Task: estimate the HSE06 hybrid DFT result for a (100) slab of PtIn₅ [P2₁/m, monoclinic] (12.5 Å film).
Answer: average DOS within approximately ±0.4 eV of the Fermi level 0.344 states/eV per atom

Task: estimate the HISS+SOC result for a neutral Al vacancy (next to 12 Al, 1 Ca and 1 Rh) in CaRhAl11 [P-1] (26-atom cell).
Answer: average DOS within approximately ±0.4 eV of the Fermi level 0.303 states/eV per atom

Task: estimate the AM05 result for Nb3Si2 [P4/mbm].
Answer: average DOS within approximately ±0.4 eV of the Fermi level 0.601 states/eV per atom

Q: What does AM05 give for ZrTi₂N₃ [C2/m, monoclinic]?
A: The average DOS within approximately ±0.4 eV of the Fermi level is 0.409 states/eV per atom.